First-principles data

At the LDA level, substitutional Pt on the W site in 2H-WSe2 (Pt doping level: 25%) shows a computed highest occupied to lowest unoccupied eigenvalue gap of 0.000 eV. At the HSE06 level, a Mo6WNb2(1 0 0) slab (space group C2/m, no. 12) (film 6.1 angstroms in thickness) shows a WF of 3.89 eV.